DFT results

The reaction Ru(EtCp)2 → C14H17Ru* + H* (by C-H scission; Ru(EtCp)2 = bis(ethylcyclopentadienyl)ruthenium) at a full inhibitor layer of bis(dimethylamino)dimethylsilane (bound by SiMe2(NMe2)2 → SiC6H17N2* + ½ H2; 0.7 per nm²) on Co(0001) (clean surface) (1.47 nm² periodic slab model) was studied in r2SCAN+rVV10 (remark: not checked against measurements; no path to this product was searched; the inhibitors move aside, over an unknown barrier), where its adsorbed-product state energy with respect to the isolated reactants equals -2.18 eV.

the decomposition of adsorbed CH$_{3}$CH$_{2}$CH$_{2}$CH to adsorbed CH$_{3}$CH$_{2}$CH$_{2}$C and adsorbed H on silicon-terminated HfSi(210) (indexed with b < c < a) was studied in r2SCAN+rVV10//rev-vdW-DF2 (remark: not checked against measurements), where its reaction energy for separately adsorbed reactants and products equals 0.44 eV.

Within RPBE//rev-vdW-DF2, loss of N(CH$_{3}$)$_{3}$ from surface-bound AlH$_{2}$(N(CH$_{3}$)$_{3}$), giving AlH$_{2}$* + N(CH$_{3}$)$_{3}$*, on Al/Rh-terminated RhAl(110) (remark: this method puts whole depositions too far uphill) is found to have a reaction energy for separately adsorbed reactants and products of 0.39 eV.

Within RPBE//rev-vdW-DF2, the reaction Al(CH3CH(CH2)CH3)2* + NiCl2* → Al(CH3CH(CH2)CH3)2Cl* + NiCl* on Al/Ni-terminated NiAl(110) (remark: this method puts whole depositions too far uphill) is found to have a reaction energy for separately adsorbed reactants and products of 0.07 eV.

Within r2SCAN+rVV10//rev-vdW-DF2, the surface reaction CH$_{2}$CHCH_ads → CHCHCH_ads + H_ads on single-crystal Rh(211) (remark: not checked against measurements; the slab's lower magnetic state isn't used) is found to have a reaction energy for separately adsorbed reactants and products of -0.38 eV.

Within r2SCAN+rVV10//rev-vdW-DF2, the reaction CH3O* → CH3* + O* on N-terminated ε-TaN(10-11) (remark: not checked against measurements) is found to have a reaction energy for separately adsorbed reactants and products of -1.59 eV.

Within optB88-vdW//rev-vdW-DF2, the reaction Al(CH3)2* + IrF6* → Al(CH3)2F* + IrF5* on Al/Ir-terminated IrAl(110) (remark: this method puts whole depositions too far uphill; the surface itself rearranges) is found to have a reaction energy for separately adsorbed reactants and products of -3.07 eV.

Within RPBE//rev-vdW-DF2, the reaction Ir(acac)* + H* → Ir* + Hacac* on Si-terminated IrSi(011) (axes b < a < c) (Hacac: acetylacetone (enol), acac: acetylacetonate) (remark: this method puts whole depositions too far uphill) is found to have a reaction energy for separately adsorbed reactants and products of 0.64 eV.

Within optB88-vdW//rev-vdW-DF2, CHNC(CH3)NC* dissociation to CNC(CH3)NC* + H* at the (111) surface of nickel (remark: not checked against measurements) is found to have a reaction energy for separately adsorbed reactants and products of -0.70 eV.

Within optB88-vdW//rev-vdW-DF2, the reaction Al(CH3)* → Al* + CH3* on Al-terminated γ-TiAl(110) (remark: this method puts whole depositions too far uphill) is found to have a reaction energy for separately adsorbed reactants and products of 1.08 eV.

the reaction MoI4* + Si* → MoI3* + SiI* on Si-terminated tetragonal MoSi2(112) was studied in RPBE//rev-vdW-DF2 (remark: this method puts whole depositions too far uphill; the surface itself rearranges), where its reaction energy for separately adsorbed reactants and products equals -1.55 eV.

the reaction CH3CH2CH2N(CH3)CH3* → CH3CHCH2N(CH3)CH3* + H* on Al-terminated θ-CuAl2(001) was studied in optB88-vdW//rev-vdW-DF2 (remark: not checked against measurements), where its reaction energy for separately adsorbed reactants and products equals -0.07 eV.

Within ωB97M-V//r2SCAN+rVV10, the reaction [C4H10O3P]* + Mo(CO)6 → [C4H10O3P]Mo(CO)5* + CO at a full inhibitor layer of butylphosphonic acid (bound by BuPO3H2 + OH* → PC4H10O3* + H2O; 3.4 per nm²) on amorphous SiO2 with 4.1 OH per nm² (1.45 nm² cell) (remark: not checked against measurements; one patch of a glass that a learned potential made; the separated products may be too high; the slab has a lower form) is found to have a reaction energy from the separated reactants to the separated products of 0.25 eV.

The etch step (*Si)(*SiH)SiF2 + F(g) → (*SiH)SiF3 + *Si• (F• breaking the Si-Si back bond; once the site has reacted with 1 HF) on mono-H-terminated Si(110), one H per top-layer Si (in-plane supercell area: 1.25 nm2) was studied in HSE06-D3(BJ)//r2SCAN+rVV10 (remark: not checked against measurements), where its reaction energy from the separated reactants to the product equals -4.39 eV.

The reaction O-H* + O-Hf(NEt2)3* → (O)2Hf(NEt2)2* + HNEt2 (later ligand exchange; following O-H* + Hf(NEt2)4 → O-Hf(NEt2)3* + HNEt2; the grafted Hf is bonded to two O of the surface) on hydroxylated m-HfO$_{2}$($\bar{1}$11) with 2.3 terminal and 2.3 bridging OH groups per nm² (1.31 nm² simulation cell) was studied in ωB97M-V//r2SCAN+rVV10 (remark: not checked against measurements), where its ΔE to the non-interacting products (reaction energy) equals 1.43 eV, its reaction energy to the separated products at the best site found equals 0.73 eV, its reaction energy to the adsorbed products, before desorption equals 0.32 eV and its desorption energy of the gaseous product equals 1.11 eV.

the reaction Si2Cl6* → SiCl2SiCl3* + Cl* on Si-terminated CoSi2(111) precovered with 2.0 Co(Cp) per nm² (periodic surface cell of 1.49 square nanometres) was studied in rev-vdW-DF2 (remark: not checked against measurements), where its reaction energy for separately adsorbed reactants and products equals -1.61 eV.

Within r2SCAN+rVV10//rev-vdW-DF2, the reaction MoOCl* → MoCl* + O* on Si-terminated Mo5Si3(110) (remark: this method puts whole depositions too far uphill) is found to have a reaction energy for separately adsorbed reactants and products of -0.35 eV.

The reaction P-O + HF → P-F + H-O of one molecule with one P-O bond in borophosphosilicate glass (Si$_{28}$B$_{6}$P$_{4}$O$_{75}$, B:P:Si = 3:2:14) (at a representative 1.57 Å P–O bond, attacked P coordinated by 4 O, leaving O by 1 P and 1 Si, P–O–Si angle 134°) was studied in PBE0-D3(BJ) on r2SCAN+rVV10 geometries (remark: the same calculation in r2SCAN+rVV10 missed its lab check on reaction energies; the glass is a bond-switching model), where its Δ$_{r}$E relative to the infinitely separated molecule and glass, negative if exoergic equals -0.14 eV.

Within r2SCAN+rVV10//rev-vdW-DF2, the surface reaction CH$_{3}$NHC_ads → CH$_{3}$NC_ads + H_ads on single-crystal W(110) (remark: not checked against measurements) is found to have a reaction energy for separately adsorbed reactants and products of -0.82 eV.

Within rev-vdW-DF2//r2SCAN+rVV10, the reaction SiMe3(NHSiMe3) → hmds* + H* (by N-H scission; SiMe3(NHSiMe3) = hexamethyldisilazane) on bare Ru(0001) (1.01 nm² cell) (remark: not checked against measurements) is found to have a ΔE$_{r}$ for forming the adsorbed products from the non-interacting reactants, with the surface annealed of -0.65 eV.

Within rev-vdW-DF2, the surface reaction CNH$_{2}$_ads → CNH_ads + H_ads on single-crystal Cu(111) (remark: not checked against measurements) is found to have a reaction energy for separately adsorbed reactants and products of 0.10 eV.

Within HSE06-D3(BJ)//r2SCAN+rVV10, the reaction C3H9OSi* + H* → C3H10OSi at a full inhibitor layer of (dimethylamino)trimethylsilane (bound by SiMe3(NMe2) + H* → SiC3H9* + C2H7N; 2.5 per nm²) on amorphous Si2N2O with 1.7 NH2, 3.4 OH and 3.4 NH per nm² (1.18 nm² cell) (remark: r2SCAN+rVV10 missed its lab check on layers' densities and losses; its edge-sharing tetrahedra may be unusually reactive; one patch of a glass that a learned potential made; the slab has a lower form) is found to have an energy change of reaction, with the gaseous product released from the surface of 4.03 eV.

the reaction CH3CH* → CH2CH* + H* on Mo/N-terminated β-Mo2N(001) was studied in rev-vdW-DF2 (remark: not checked against measurements), where its reaction energy for separately adsorbed reactants and products equals -0.25 eV.

CoAl(110), Al/Co-terminated: cyclo[CH(CH$_{2}$CH$_{3}$)CH$_{2}$CH$_{2}$CH$_{2}$CH$_{2}$]* → cyclo[C(CH$_{2}$CH$_{3}$)CH$_{2}$CH$_{2}$CH$_{2}$CH$_{2}$]* + H* was studied in optB88-vdW//rev-vdW-DF2 (remark: not checked against measurements), where its reaction energy for separately adsorbed reactants and products equals 0.48 eV.

the surface reaction SiF$_{2}$N(CH$_{3}$)$_{2}$* → SiFN(CH$_{3}$)$_{2}$* + F* on the Si-terminated MnP-type RhSi(011) surface (axes b < a < c) was studied in rev-vdW-DF2 (remark: not checked against measurements), where its reaction energy for separately adsorbed reactants and products equals -0.09 eV.

The reaction HfCl4 → HfCl4* (between the inhibitors) at a full inhibitor layer of trimethoxy(propyl)silane (bound by Si(nPr)(OMe)3 → SiC5H13O2* + CH2O* + ½ H2; 2.0 per nm²), less one molecule per cell, on Mo(110) (clean surface) (1.54 nm² periodic slab model) was studied in rev-vdW-DF2//r2SCAN+rVV10 (remark: not checked against measurements), where its adsorbed-product state energy with respect to the isolated reactants equals -2.74 eV.

the loss of one H atom from adsorbed AlH(CH$_{3}$)Cl to the Al/Sc-terminated Al$_{3}$Sc(111) surface, leaving Al(CH$_{3}$)Cl* and H* was studied in optB88-vdW//rev-vdW-DF2 (remark: this method puts whole depositions too far uphill), where its reaction energy for separately adsorbed reactants and products equals -0.38 eV.

Within RPBE//rev-vdW-DF2, the surface reaction CFO_ads → CF_ads + O_ads on single-crystal Ir(111) (remark: not checked against measurements) is found to have a reaction energy for separately adsorbed reactants and products of 0.18 eV.

Ru(OH)(ads) → RuO(ads) + H(ads) on Al-terminated RuAl(100) was studied in rev-vdW-DF2 (remark: this method puts whole depositions too far uphill), where its reaction energy for separately adsorbed reactants and products equals 0.04 eV.

the reaction SiH3I* → SiH2I* + H* on Si/Ti-terminated C54-TiSi2(131) (axes a < b < c) was studied in r2SCAN+rVV10//rev-vdW-DF2 (remark: not checked against measurements), where its reaction energy for separately adsorbed reactants and products equals -0.42 eV.

SiHI(ads) → SiI(ads) + H(ads) on Si-terminated Mo$_{3}$Si(110) was studied in r2SCAN+rVV10//rev-vdW-DF2 (remark: not checked against measurements), where its reaction energy for separately adsorbed reactants and products equals 0.15 eV.

hydrogen transfer from CH$_{3}$O* to the Sc/Si-terminated ScSi(010) surface (c < a < b axis convention) to give HCHO* and H* was studied in RPBE//rev-vdW-DF2 (remark: not checked against measurements), where its reaction energy for separately adsorbed reactants and products equals 0.56 eV.